Simulation summary

With ωB97X-D3(BJ), we obtain for the gas-phase oxygen transfer Ir(Me-amd)(CO) + N2O → IrO(Me-amd)(CO) + N2 (Me-amd: N,N'-dimethylacetamidinate) an activation entropy at 298 K and 1 bar (from separated reactants, triplet path) of -160.5 J/(mol K) and a zero-point contribution to the activation enthalpy (from separated reactants, triplet path) of -2.6 kJ/mol. Calculations on an O atom (bonded to 2 In and 2 Zn; 3.70 Å from the defect) at interstitial H (charge -1; as H on metal; nearest metals Zn at 1.6 Å, In at 1.9 Å, Zn at 2.1 Å, Zn at 2.6 Å and Zn at 3.2 Å) in amorphous indium-zinc oxide (1:2 In:Zn) with DFT (r2SCAN) (remark: not checked against measurements; a learned potential made the glass; usually not the lowest form at this charge; without the cell's charged background, about 0.2 eV higher per unit of positive charge; with the core hole its sign may differ) yield an initial-state O 1s binding-energy shift (relative to its element's mean in the defect-free film) of -0.07 eV and an initial-state O 1s binding-energy shift (relative to the same atom without the defect) of 0.06 eV. Calculations on the gas-phase protolysis Pt(MeCp)(CH3)3 + CH3C(O)OH → Pt(CH3C(O)O)(CH3)3 + MeCpH (MeCpH: 1-methylcyclopentadiene) with ωB97X-D3(BJ) yield an activation entropy at 298 K and 1 bar (from separated reactants, singlet path) of -187.9 J/(mol K) and a zero-point contribution to the activation enthalpy (from separated reactants, singlet path) of -9.9 kJ/mol. Calculations on gaseous GaCp (name: (cyclopentadienyl)gallium) with binary-encounter-Bethe (BEB) theory on G0W0 levels//ωB97X-D3(BJ) (remark: this method missed its lab check) yield a peak total electron-impact ionization cross section of 15.5 Å².